Calculations on a Si atom (bonded to 3 O at 1.59 to 1.77 Å and 1 C at 1.87 Å; 2.5 Å from the defect's centre; 1.0 Å into the amorphous SiO2 from the interface at the C face (000-1) of 4H-SiC) at interstitial C (charge +2; 1.9 Å into the amorphous SiO2 from the interface at the C face (000-1) of 4H-SiC) in a stack of SiO2/4H-SiC structure with polar interfaces with HSE06 hybrid DFT (remark: one small model of the interface) yield a ground-state IAO charge of Si of 1.61 e. With scalar-relativistic r2SCAN, we obtain for a single gas-phase pair of neutral As and Te atoms (lowest-energy state found, μ > 0 for Te(δ+) polarity) (remark: the basis may hold a barely bound electron too tightly) a dipole moment at R = 0.4 Å of -0.52 D. With ωB97X-D3(BJ), we obtain for gaseous MoOCl2I a permanent electric dipole moment (μ) of 0.31 D. With ωB97M-V/SMD//B3LYP-D4, we obtain for the aqueous oxidation of the Ge-Si bond of Ge(SiH3)(OH)2-SiH3 (a cluster model of SiGe) by Br2 (3 further explicit waters, etchant at 1 mol/L, one-step oxidation) (remark: this method missed its lab check; ωB97M-V's barriers for Ge and SiGe are far above those from measured etch rates) an in vacuo electronic energy contribution to the free energy of activation at 25 °C of 11.2 kJ mol⁻¹, a contribution of implicit solvation to the free energy of activation at 25 °C of 16.1 kJ mol⁻¹, a zero-point energy contribution to the Gibbs free energy of activation at 25 °C of 5.9 kJ mol⁻¹, a thermal enthalpy component of the free energy barrier at 25 °C of 0.2 kJ mol⁻¹ and an entropic contribution (−TΔS‡) to the Gibbs free energy of activation at 25 °C of 55.7 kJ mol⁻¹. With r2SCAN+rVV10 on rescaled rev-vdW-DF2 geometries, we obtain for I occupying a single Al vacancy 5.5 Å below the γ-TiAl(110) surface with Al termination (4-atom cell indexing) (remark: the same calculation in rev-vdW-DF2 missed its lab check on pure metals; the slab may have a lower magnetic state) an energy to replace one aluminum atom with iodine, referred to gaseous HI less half a molecule of H2 and to solid aluminum of 2.47 eV. With r2SCAN+rVV10, we obtain for a surface O atom (bonded to Si, and to Hf of the adsorbate; level with the adsorbate-free surface's top heavy atom) beside the adsorbed product of the step O-H* + HfCl4 → O-HfCl3* + HCl on non-crystalline SiO2 carrying 4.1 OH per nm² of surface (adsorbed at an areal density of 0.69/nm²) (remark: one small patch, and a learned potential made the glass; the surface is metastable, as it has a lower form; the product may have lower forms) an internuclear distance of the oxygen-silicon bond of 1.59 Å and a surface–adsorbate O–Hf bond length of 1.96 Å. Calculations on P guest atoms at the symmetric (11-24)[1-100] tilt boundary of hcp Ru (solute coverage 1.55 atoms/nm²) with DFT (PBEsol) (remark: the same calculation in r2SCAN missed its lab check) yield a minimum segregation energy over all sites, relative to the most stable bulk Ru site (negative if bound) of -2.22 eV. With rev-vdW-DF2, we obtain for the splitting of surface-bound CH3NCH2 into surface-bound CH3NCH and one hydrogen adatom on the nickel/silicon-terminated (010) face of NiSi (b the shortest axis, c the longest) (remark: this method missed its lab check) an activation energy from the adsorbed reactant of 0.94 eV and a transition-state energy referenced to the vapor-phase reactant of -1.50 eV. Calculations on Ge–Si oxidation by H2O2(aq) in SiGe modeled as the Ge(SiH3)(OH)2-SiH3 cluster (3 additional explicit water molecules, 1 M etchant, stepwise oxidation, alternative to the lowest pathway found) with DLPNO-CCSD(T)/CBS//B3LYP-D4 plus ωB97M-V/SMD solvation (remark: this method missed its lab check; ωB97M-V's barriers for Ge and SiGe are far above those from measured etch rates) yield a free energy of activation ΔG_act (25 °C, max. rise from reactants or any prior minimum) of 98.7 kJ mol⁻¹. With HSE06 hybrid DFT, we obtain for O vacancy with 2 added F atoms near the amorphous HfO2/amorphous InGaZnO4 interface (a-HfO2 side of interface 1, d = 0.0 Å) (remark: one site in one model; includes a wider rearrangement of the stack; a lower structure may be missing; not checked against measurements) a binding energy of 2 F relative to free atoms (positive = bound), in charge state +2 before and after of 5.91 eV, an energy released on binding 2 free F atoms, for E_F = E_VBM of amorphous InGaZnO4 of 5.91 eV, an E_b relative to 2 free F atoms (positive if bound), E_F at midgap of a-InGaZnO4 of 5.91 eV and an E_b relative to 2 free F atoms (positive if bound), E_F at the CBM of a-InGaZnO4 of 7.65 eV. With r2SCAN+rVV10//rev-vdW-DF2, we obtain for surface-bound AlCl on the (111) facet of rhodium (supercell area of 1.01 nm²) (remark: not checked against measurements; the surface itself rearranges; the slab's lower magnetic state isn't used) an E_ads per adsorbate at 11.9 nm⁻² (average, negative = bound) of -3.66 eV. Calculations on the gas-phase reaction Al(dmap)(CH3)2 → Al(dmap)(CH3) + CH3 (dmap: 1-dimethylamino-2-propoxide) with PBE0-D3(BJ) (remark: not checked against measurements) yield a reaction enthalpy at 298 K of 348.7 kJ mol⁻¹ and a ΔS_reaction (T = 298 K, P = 1 bar) of 158 J/(mol K). With r2SCAN+rVV10, we obtain for the reaction Mo(cht)(CO)3 → Mo(cht)(CO)2* + CO (Mo(cht)(CO)3 = tricarbonyl(cycloheptatriene)molybdenum) on TiN(111), with a full layer of O in the places of the next N, and H on one O in three (0.93 nm² cell) (remark: this method missed its lab check on barriers; a higher saddle may lie on the way) a reaction barrier from the adsorbed state of 1.63 eV and an apparent barrier (transition state vs. separated reactants) of 0.64 eV. Calculations on the protolytic elimination of CH4 from In(CH3)3 + HCl to form In(CH3)2Cl in the gas phase with r2SCAN-D4//ωB97X-D3(BJ) yield an enthalpy of reaction at 298 K of -171.5 kJ mol⁻¹. With transition-state theory on rev-vdW-DF2//r2SCAN+rVV10, we obtain for the reaction MoCl5 → MoCl4* + Cl* at a full inhibitor layer of aniline (bound by aniline + OH* → C6H6N* + H2O; 2.7 per nm²) on non-crystalline TiO2 with 4.1 surface OH groups per square nanometer (10 Pa gas pressure, 1.46 nm² cell) (remark: not checked against measurements; its electronic state is in doubt; one patch of a glass that a learned potential made; with estimated vibrations) a log10(k/s⁻¹) from the adsorbed state at 400 °C of 9.9. With RPBE//r2SCAN+rVV10, we obtain for the ligand transfer F* + GeCl4 → Cl* + GeFCl3, which hands Cl to a top Al atom (originally bonded to 3 O and 3 F) on fluorinated (0001)-oriented alpha-phase Al2O3, fluorine areal density 15.3×10¹⁴ cm⁻² (1.37 nm² supercell) (remark: not checked against measurements; a surface atom is also pulled from its site; the product has a lower form) an energy of the separated products relative to the separated reactants of 2.06 eV and a product desorption energy of -0.16 eV. Calculations on C on Al's site in In3AlAs4 in P-43m (an ordered alloy, with the pure elements as reservoirs) with HSE06 hybrid DFT (remark: not checked against measurements) yield an E_form (E_F at midgap) of 5.33 eV, a ground-state defect charge for E_F − E_V = E_g/2 of 1 e and a ΔE_f(q = +1) with the Fermi energy at the VBM of 4.81 eV. With harmonic transition-state theory on RPBE//rev-vdW-DF2, we obtain for cyclo[CH(SiI2)CHCHCHCH]_ads → Cp_ads + SiI2_ads on PtSi(011) (Si termination, b < a < c) a 200 °C forward rate constant, log10(k/s⁻¹) of 1.5, a 300 °C forward rate constant, log10(k/s⁻¹) of 3.6, a 400 °C forward rate constant, log10(k/s⁻¹) of 5.1 and a common logarithm of the rate constant of the back reaction in s⁻¹ per site, at 300 °C and unit coverages of 4.4. Calculations on a single gas-phase pair of neutral Zn and I atoms (lowest-energy state found, zero impact parameter, as a function of c.m. collision energy) with scalar-relativistic MP2 (remark: not checked against measurements) yield a turning-point distance for a collision energy of 1 eV of 1.931 Å, a turning-point distance for a collision energy of 3 eV of 1.822 Å, a turning-point distance for a collision energy of 10 eV of 1.622 Å, a turning-point distance for a collision energy of 30 eV of 1.386 Å, a turning-point distance for a collision energy of 100 eV of 1.113 Å and a turning-point distance for a collision energy of 300 eV of 0.884 Å. With RPBE-D3//r2SCAN+rVV10, we obtain for SiCl4 adsorbed on the (0001) face of β-Si3N4 carrying 6.0 × 10¹⁴ cm⁻² NH2 and 6.0 × 10¹⁴ cm⁻² NH (not dissociated, surface concentration 0.67E14 cm-2) (remark: not checked against measurements) a binding energy to the surface (negative if bound) of -0.33 eV. With RPBE//PBE0-D3(BJ), we obtain for the gas-phase reaction Al(CH3CH(CH2)CH3)2(CH3O) → Al(CH3CH(CH2)CH3)2 + CH3O (remark: not checked against measurements) a reaction enthalpy at 298 K of 417.5 kJ mol⁻¹. With HSE06 hybrid DFT, we obtain for the Nb_Mo defect in freestanding single-layer 2H-MoS2 at −2% biaxial strain (remark: such values missed their lab check) an acceptor ionization energy (-1/0) of 0.59 eV, a trap depth E_c − E_t (-1/0) of 1.91 eV and an ε(0/-1) − E_vac of -5.69 eV. With PBEsol ΔSCF on r2SCAN+rVV10 geometries, we obtain for a Hf atom (in Cl2HHfO; bonded to O and 2 Cl, and to 2 O of the surface) of the adsorbed product of the step O-HfCl3* + H2O → O-HfCl2(OH)* + HCl (earlier: HfCl4 binds at O-H and loses Cl as HCl) on non-crystalline HfO2 carrying 6.7 OH per nm² of surface (adsorbed at an areal density of 0.84/nm²) (remark: its lab check passed, but had no case like this; one small patch, and a learned potential made the glass; the product may have lower forms; less sure for a transition metal in a compound) a Hf 4f7/2 chemical shift referenced to the substrate's own Hf 4f7/2 line of 0.70 eV. Calculations on the gas-phase reaction CH3CH2SH + Si(OH)3(Si(OH)3) → SiH(OH)3 + Si(OH)3(SCH2CH3) (second reactant: a molecular model of an oxygen vacancy, which is an Si-Si bond; surface modeled: silica) with ωB97X-D3(BJ) yield a distance between the H and S atoms of the reacting bond in the first reactant of 1.34 Å, a BO_Mayer(H–S) of the reacting bond in reactant 1 of 0.97, a length of the reacting Si–Si bond in the second reactant of 2.32 Å, a Mayer bond index of the reacting Si–Si bond of the second reactant of 0.88 and a net atomic charge of the reacting Si in reactant 2 by Hirshfeld partitioning of 0.42 e.